{"formula": "Ca3WO6", "sg": "R-3", "case": "-2% biaxial strain in the (0001) plane", "xc": "CHGNet 0.3.0 (machine-learned potential)", "strain energy [meV per atom]": 4.454, "⟨σ_∥⟩ (tension positive) [GPa]": -2.491}
{"formula": "MoAl12", "sg": "Im-3", "case": "-3% uniaxial strain along [111], other dimensions held", "xc": "SevenNet-0 (machine-learned potential)", "strain energy [meV per atom]": 5.326, "σ (uniaxial, tension positive) [GPa]": -3.454}